Simulation summary

r2SCAN+rVV10 predicts that C₁₀H₁₈N₂O₆ [P2₁] has an energy above hull of 123 meV/atom, a cohesive energy of 4.55 eV/atom and a density of 1.49 g/cm³.
r2SCAN+rVV10 predicts that TbCeK₂Te₄ [P2/m] (remark: 4f levels left out) has an energy above hull of 3 meV/atom, a density of 5.07 g/cm³, a net moment without the 4f moments of Tb of 0.00 μB per formula unit and a formation energy with spin-orbit coupling of -1.647 eV/atom.
DFT (r2SCAN) gives Ir₃NiGe₄ [Pm] a shear modulus of 77.9 GPa, a Young's modulus of 204 GPa, a Poisson ratio of 0.31, a density of 12.7 g/cm³, a hydrostatic bulk modulus of 175 GPa and a universal anisotropy index of 0.59.
hybrid DFT (HSE06) predicts that C20H17GeN [P-1] has a calculated least direct gap of 4.98 eV and a calculated band gap with spin-orbit coupling of 4.93 eV.
r2SCAN + SOC gives KBiMgBr6 [P312] a valence spin splitting of 59 meV and a conduction spin splitting of 290 meV.
DFT (r2SCAN) gives AgPd₂Cr [P4/mmm] an interband ε2 (0.5 eV) of 85, an interband ε2 (0.75 eV) of 43, an interband ε2 (1 eV) of 24, an interband ε2 (1.25 eV) of 23, an interband ε2 (1.5 eV) of 20 and an interband ε2 (2 eV) of 14.
DFT (r2SCAN) predicts that FeCrAs [P-62m] has a formation energy of -0.14 eV per atom.
DFT (r2SCAN) predicts that Ga₂InMg₈ [C2/m] has a shear modulus of 18.7 GPa, a Young's modulus of 49.3 GPa, a Poisson ratio of 0.32, a density of 3.20 g/cm³, a hydrostatic bulk modulus of 44.7 GPa and a universal anisotropy index of 0.58.